Formula  Symmetry  Theory  Shear elastic modulus [GPa]  Young's modulus of elasticity [GPa]
hexagonal La<sub>5</sub>Sb<sub>3</sub>  P6<sub>3</sub>/mcm, #193  r²SCAN  30  77